At the PBE level, HfSiC₂ (P3m1) shows a directional harmonic mean hole mass ⟨1/m_h*⟩⁻¹ of 1.103 m_e, a Voigt–Reuss–Hill shear modulus of 50.16 GPa, a Young's modulus (Voigt–Reuss–Hill average) of 136.8 GPa, a C11 of 290.7 GPa and a C12 of 89.95 GPa. At the PBE+D3(BJ) level, WMo₃S₈ (Pmm2) shows a lattice parameter a of 3.151 Å, a b lattice parameter of 12.10 Å and a unit-cell edge length c of 5.458 Å. According to PBE, the (110) surface plane of chalcopyrite ZnGeAs₂ (d_slab = 4.0 Å) (remark: doubtful: it includes the strain energy of another functional's geometry) has an E_surf of 0.45 J m-2. At the r2SCAN level, NaLi₂N₃O₆ (Imm2) (remark: doubtful: it includes the strain energy of another functional's geometry) shows an enthalpy of mixing ΔH_mix from the Imm2 end members NaNO₂ and LiNO₂ of 10.59 meV/atom.